First-principles data

When the nearest metal to an H on metal at an O vacancy holding two H (charge 0) in amorphous phase of In-Ga-Zn-O with 3:1:2 cation stoichiometry is calculated with r2SCAN ΔSCF (remark: not checked against measurements; a learned potential made the glass; some sites include a lasting rearrangement of the glass), the In 3d core-level shift (CLS) averaged over 5 In sites and referenced to the mean In binding energy in the defect-free film is 0.04 eV, the In 3d XPS binding-energy shift from the element's average in the defect-free film (lowest of 5 sites occupied by In) is -0.19 eV, the Eb(In 3d, highest of 5 In sites) − Eb(In 3d, defect-free film mean) is 0.22 eV and the 1σ width of the In 3d core-level shift (CLS) distribution for the 5 sites where that species is In is 0.17 eV. When the reaction O-[C6H11]* + HfCl4 → O-HfCl3* + [C6H11]Cl at a full inhibitor layer of 3-hexyne (bound by hexyne + H* → C6H11*; 2.7 per nm²), less one molecule per cell, on amorphous TiO2 surface bearing 4.1 OH groups per nm² (A = 1.46 nm² per cell) is calculated with r2SCAN+rVV10 (remark: not checked against measurements; one patch of a glass that a learned potential made; the separated products may be too high), the overall energy change of reaction from isolated reactants to isolated products is -0.21 eV. We ran ωB97M-V//ωB97X-D3(BJ) on loss of Cl⁺ from gas-phase TeCl4⁺ leaving neutral TeCl3 (remark: not checked against measurements) and found that its dissociation energy at 0 K is 5.47 eV. We ran r2SCAN+rVV10 on the band of the bend of GeH bonded to three Si (2 modes per cell) at the reacting site after the step SiH3CH3(g) → SiH2CH3* + H* (at neighbouring atoms of two dimers in one row (bare Ge and bare Ge)) on clean, 2×1-reconstructed (001) face of silicon (in-plane cell area of 2.4 nm²) (remark: not checked against measurements; this method's intensities are noisy on Si and Ge, and weak ones by twofold or more; the product may have lower forms) and found that its IR intensity per cell with the field normal to the surface is 0.0 km/mol. When F substituting for one Rh atom in the outermost plane of stepped Rh(211) (F does not stay on-site when relaxed) is calculated with rev-vdW-DF2, the F height above the topmost atoms of the clean surface is 0.89 angstrom, the deviation of the fluorine atom from the regular lattice position is 2.14 angstrom, the shortest d(F–Rh) is 2.11 angstrom, the Bader charge on F is -0.61 e and the maximum displacement of the host atoms is 0.11 angstrom. We ran r2SCAN on chlorine substituting for oxygen in amorphous indium gallium zinc oxide (In:Ga:Zn = 3:1:1) (O site originally coordinated by three In atoms at 2.06, 2.06 and 2.17 Å) (remark: a learned potential made the glass; not checked against measurements; one site in one model; includes a lasting rearrangement of the glass) and found that its (+/-) level's depth below the conduction band minimum is -0.74 eV. We ran r2SCAN+rVV10 on ZrO2 in the polar orthorhombic phase (space group Pca2_1, No. 29) with uncompensated V_O on 3.12% of O sites (monodomain (001) film under +2% biaxial epitaxial strain, Zr32O62 cell, long axis along 1, polarization (relative to fluorite) along 3) (remark: not checked against measurements) and found that its d33,f along the film normal is -8.72 pm/V. We ran ωB97M-V/SMD//B3LYP-D4 with no outer waters on aqueous-phase [WO2(C2H5O2)(OH)(H2O)] (distorted octahedral, singlet, ligand bound by 1 alcohol O and 1 alcohol OH, protonated at coordinated alcohol O; ligand, in any protonation state: ethylene glycol) and found that its intrinsic atomic orbital (IAO) charge of the W atom is 2.04 e, its intrinsic atomic orbital charge on the ethylene glycol ligand is -0.27 e, its net charge of the inner-sphere water molecule in the intrinsic atomic orbital basis is 0.13 e, its IAO fragment charge of the hydroxido ligand is -0.43 e, its ⟨q_IAO(O_oxo)⟩ is -0.73 e and its max q_IAO(H) is 0.432 e. We ran transition-state theory on HSE06-D3(BJ)//r2SCAN+rVV10 on the reaction N-H* + MoOCl4 → N-MoOCl3* + HCl on AlN(0001) with every outermost Al atom capped, 75% by NH2 and 25% by NH3 (lateral cell area 1.00 nm², under 10 Pa of gas) (remark: r2SCAN+rVV10 missed its lab check on sticking probabilities; an electron probably moves on adsorption; its electronic state is in doubt; other bonds change too; the adsorbed by-product has given its proton to another atom; the adsorbed molecule is an ion; the polar slab has an unscreened field) and found that its log10 of the site-normalised net rate (s⁻¹) at 150 °C, parallel reactions not considered is -0.1, its log10 of the site-normalised net rate (s⁻¹) at 250 °C, parallel reactions not considered is -0.3, its log10 of the site-normalised net rate (s⁻¹) at 350 °C, parallel reactions not considered is -0.4 and its log10 of the site-normalised net rate (s⁻¹) at 450 °C, parallel reactions not considered is -0.5. We ran rev-vdW-DF2 on Si-terminated Mo5Si3(110) with an adlayer of (CH3)3CN (in-plane cell area 1.01 nm²) (remark: not checked against measurements) and found that its adlayer energy of formation normalized per adsorbate, 1.0 adsorbates per nm², reference gases CH4, NH3 and H2 is 1.43 eV, its adlayer energy of formation normalized per adsorbate, 2.0 adsorbates per nm², reference gases CH4, NH3 and H2 is 1.42 eV, its adlayer energy of formation normalized per adsorbate, 3.0 adsorbates per nm², reference gases CH4, NH3 and H2 is 1.78 eV and its adlayer energy of formation normalized per adsorbate, 4.0 adsorbates per nm², reference gases CH4, NH3 and H2 is 2.02 eV. When a Zn atom (bonded to 4 O; 3.88 Å from the defect) at interstitial H (charge -1; as a hydroxyl; nearest metals Zn at 2.3 Å, Ga at 2.3 Å, In at 2.6 Å, Ga at 2.7 Å and Ga at 3.2 Å) in amorphous InGaZnO4 is calculated with r2SCAN (remark: such values missed their lab check; a learned potential made the glass; it may ionize in a larger cell; metals trap two of the electrons, and in HSE06 such forms are almost never as stable as charge +1; includes a lasting rearrangement of the glass), the C_Q(⁶⁷Zn) is 43.9 MHz and the asymmetry parameter η of the electric field gradient tensor is 0.57. We ran HSE06 on r2SCAN geometries on a Zn atom (bonded to 4 O at 1.93 to 2.08 Å) in amorphous phase of In-Ga-Zn-O with 5:1:3 cation stoichiometry (non-defective cell, melt-quench realization 3) (remark: such values missed their lab check; a learned potential made the glass) and found that its C_Q(⁶⁷Zn) is 23.6 MHz. When Na at an interstitial site (Na_i) in 3C-silicon carbide (F-43m) (charge state +1, free-carrier scattering neglected, defect concentration 1 × 10²⁰ cm⁻³) is calculated with r2SCAN + T-matrix and Boltzmann transport (remark: this method missed its lab check on dopants that give free carriers; the defect's scattering is probably a little low; may not be converged in the phonon mesh), the 300 K lattice thermal conductivity with phonon MFPs boundary-limited to 20 nm is 27.5 W/mK, the 300 K lattice thermal conductivity with phonon MFPs boundary-limited to 100 nm is 60.9 W/mK and the 300 K lattice thermal conductivity with phonon MFPs boundary-limited to 1000 nm is 124 W/mK. We ran r2SCAN+rVV10 on a freestanding (112)-oriented tetragonal ZrO2 (P42/nmc) thin film with a thickness of 8 cation layers (top and bottom surfaces each with 1 O swapped for as many NH per 37 Å², Miller indices of the 3.6 × 3.6 × 5.2 Å cell) (remark: not checked against measurements; it may have no barrier to the lower form; sensitive to the arrangement of H; only metastable; the k-mesh can miss a band edge) and found that its energy from the valence band maximum to the vacuum level (average of both surfaces) is 5.65 eV, its EA (average of both surfaces) is 2.36 eV and its calculated energy band gap (counting any surface states) is 3.29 eV. When the reaction O-[C3H9Si]* + HfCp(OMe)3 → O-Hf(C5H5)(OMe)2* + [C3H9Si]OMe (HfCp(OMe)3 = (cyclopentadienyl)trimethoxohafnium) at a full inhibitor layer of (dimethylamino)trimethylsilane (bound by SiMe3(NMe2) + H* → SiC3H9* + C2H7N; 2.8 per nm²), less one molecule per cell, on amorphous SiO2 with 4.1 OH per nm² (1.45 nm² cell) is calculated with r2SCAN+rVV10 (remark: not checked against measurements; one patch of a glass that a learned potential made; the separated products may be too high; the slab has a lower form), the overall energy change of reaction from isolated reactants to isolated products is -0.16 eV. When aqueous-phase [Ti(H2PO2)(OH)3(H2O)2] (distorted octahedral, singlet, ligand bound by 1 O; ligand, in any protonation state: hypophosphite) is calculated with ωB97M-V/SMD//B3LYP-D4 with no outer waters, the Wiberg bond order of the Ti–O bond to the ligand is 0.50, the minimum Ti–OH Wiberg bond order is 0.95, the maximum Ti–OH Wiberg bond index is 1.00, the smallest Wiberg bond order among the Ti–OH2 bonds is 0.22 and the maximum Ti–OH₂ Wiberg bond index is 0.26. When tetragonal Cu4RbSe3 (P4/mmm) (relaxed using the r2SCAN functional) is calculated with LAK, the Sharvin conductance per unit area through the (001) plane is 0.0862 ×10¹⁵ S/m², the Sharvin conductance per unit area through the (100) plane is 0.275 ×10¹⁵ S/m², the Sharvin conductance per unit area through the (110) plane is 0.260 ×10¹⁵ S/m², the Sharvin conductance per unit area through the (101) plane is 0.263 ×10¹⁵ S/m² and the Sharvin conductance per unit area through the (111) plane is 0.254 ×10¹⁵ S/m². We ran ωB97M-V/C-PCM//B3LYP-D4 with no outer waters and a literature proton hydration energy on the aqueous equilibrium [HfCl(OH)(H2O)6]²⁺ + Cl⁻ + H⁺ ⇌ [HfCl2(H2O)5]²⁺ + 2 H2O (remark: not checked against measurements, and ωB97M-V/SMD's mean absolute error on binding constants is 8.1 log units) and found that its base-10 logarithm of the equilibrium constant at 25 °C is -7.2. We ran r2SCAN+rVV10 on zinc blende Ga0.75Sc0.25N with Al on 50% of the cation sites (stress-free, one quasi-random Al24Sc12Ga12N48 cell) and found that its volume per cation is 23.09 Å³. We ran ωB97X-D3(BJ) on gaseous AlH2(NiPr2)⁺ (doublet, cation of: (diisopropylamido)dihydridoaluminium) and found that its vibrational zero-point energy is 5.679 eV. When SiCl4 adsorbed on Si-terminated Mo3Si(110) is calculated with r2SCAN+rVV10//rev-vdW-DF2 (remark: the same calculation in rev-vdW-DF2 missed its lab check on binding energies), the Gibbs adsorption energy within the harmonic approximation at 200 °C and 10 Pa is 0.70 eV, the Gibbs adsorption energy within the harmonic approximation at 300 °C and 10 Pa is 0.93 eV and the Gibbs adsorption energy within the harmonic approximation at 400 °C and 10 Pa is 1.16 eV. When wurtzite Al0.75Sc0.25N containing 8.33 at.% lanthanum relative to total cations (0 GPa, Al32Sc12La4N48 quasirandom supercell, single configuration) is calculated with PBEsol, the κ⊥ (static, perpendicular to c, fixed strain) is 11.45 and the static relative permittivity εr along c at constant strain is 15.78. When the reaction O-H* + Mo(PhEt)2 → O-Mo(PhEt)(PhEt·H)* (Mo(PhEt)2 = bis(ethylbenzene)molybdenum) at a full inhibitor layer of ethanol (bound by EtOH + OH* → C2H5O* + H2O; 5.4 per nm²), less one molecule per cell, on amorphous Al2O3 with 7.2 OH per nm² (1.11 nm² cell, gas at 10 Pa) is calculated with transition-state theory on r2SCAN+rVV10 (remark: not checked against measurements; a spectator ligand has slipped on or left its metal; an unconfirmed saddle; crowded by its periodic images; one patch of a glass that a learned potential made; the product can fall back, so it assumes a further step that takes 1 s; the slab has a lower form; with estimated vibrations), the log10 of the site-normalised net rate (s⁻¹) at 150 °C, parallel reactions not considered is -33.2, the log10 of the site-normalised net rate (s⁻¹) at 250 °C, parallel reactions not considered is -30.0 and the log10 of the site-normalised net rate (s⁻¹) at 350 °C, parallel reactions not considered is -27.8. We ran ωB97X-D3(BJ) on the gas-phase ligand exchange Si(CH3)3(N(CH3)2) + SiH3N(CH3)2 → Si(CH3)2(N(CH3)2)2 + SiH3CH3 and found that its length of the newly formed Si–N bond in the first product is 1.73 angstrom, its Mayer's bond order for the new silicon-nitrogen bond in the first-listed product is 1.09, its net atomic charge of Si in the first product by Hirshfeld partitioning is 0.43 e, its d(Si–C) of the new bond in the second product is 1.87 angstrom, its Mayer bond order between the newly bonded Si and C atoms in the second product is 1.10 and its charge on the silicon centre in the second product by Hirshfeld partitioning is 0.31 e.